According to PBE, Pt₂Ni₂GeSi₃ [#6] (uniaxially strained by +1.5% along [010]) has a near-Fermi-level density of states (DOS, window half-width ≈ 0.2 eV) of 0.239 states/eV per atom. Experimentally, ZrO2 (P42/nmc) has a static permittivity of 26 (tetragonal, ceramic, 298 K, at 100 kHz). According to PBEsol, ZrO2 [P42/nmc] has a total (electronic + ionic) dielectric constant of 50. At the PBEsol level, Ga₂AlBN₄ [#6] (biaxial ε_∥ = -2%, (001) plane) shows a lattice parameter a of 4.186 Å, a unit cell dimension b of 2.931 Å, a lattice constant c of 6.088 Å, a volumetric mass density of 5.186 g/cc, a mean distance to the closest neighbouring atom of 1.736 Å and a distance from nitrogen to the closest atom in its first coordination shell of 1.570 Å. According to PBEsol, PtNiGe₂ [#26] has a computed E_g of 0.0 eV. According to PBEsol, Hf3ZrO8 [I-42m] has a lattice parameter a of 5.049 Å, a lattice constant c of 10.31 Å, a volumetric mass density of 9.537 g/cc and a mean distance to the closest neighbouring atom of 2.068 Å. According to PET-OMat-S (machine-learned potential), In₂GaAlSb₄ [#8] has a G_VRH of 22.10 GPa, a VRH Young's modulus of 56.10 GPa, a Poisson's ratio (Hill) of 0.269, a Vickers hardness predicted by an empirical model of 3.338 GPa, a speed of sound (longitudinal, polycrystalline) of 3.708 km s⁻¹ and a S-wave velocity of the polycrystalline material of 2.084 km s⁻¹. According to PET-MAD-S 1.6 (machine-learned potential), CoCuSi₄ [#166] (biaxial ε_∥ = +3%, (0001) plane) has a mean atomic volume of 14 Å3/atom. According to PBEsol, WMoPtSi3 [Amm2] has a mean atomic volume of 14 Å3/atom. According to PBEsol, Si2GeO6 [C222] (+1% biaxial strain in the (010) plane) has an electron effective mass m* of 0.55 m_0. At the r²SCAN level, WGeSi [#8] (uniaxially strained by +1.6% along [001]) shows a near-Fermi-level density of states (DOS, window half-width ≈ 0.4 eV) of 0.160 states/eV per atom. According to LDA, Cu2Mn2PAs [P4mm] has a net magnetic moment μ of 0.0 μ_B/atom. According to r2SCAN+rVV10, Li2MgNb2O7 [I4/mmm] (remark: doubtful) has a directionally averaged hole effective mass (harmonic mean) of 2.005 m_0.